compound & functional & remark & segregation energy from the energetically most favorable site in bulk copper (negative if exothermic) [eV] \\
\hline
platinum grain-boundary diffusion along the CSL Σ5 (310)[001] symmetric tilt boundary in face-centred cubic copper & r2SCAN & this method missed its lab check & -0.37 \\